| crystal | system | functional | remark | minimum hydrogen ion kinetic energy to reach the recoil threshold for any stable defect [eV] | minimum helium ion kinetic energy to reach the recoil threshold for any stable defect [eV] | minimum boron ion kinetic energy to reach the recoil threshold for any stable defect [eV] | minimum fluorine ion kinetic energy to reach the recoil threshold for any stable defect [eV] | minimum argon ion kinetic energy to reach the recoil threshold for any stable defect [eV] | minimum arsenic ion kinetic energy to reach the recoil threshold for any stable defect [eV] |
|---|---|---|---|---|---|---|---|---|---|
| InGaAs2 | PKA on the In sublattice, CuAu-ordered zinc blende structure, bonded to 4 As, 144-atom cell at 0 K, kicked about 3° off [100], 56° from pointing at a bonded neighbour, on a line that passes 1.9 Å from the As atom 4.5 Å ahead | r2SCAN molecular dynamics | not checked against measurements; from the kinematics of one head-on collision with a free atom | 522 | 138 | 57.2 | 36.9 | 23.5 | 18.8 |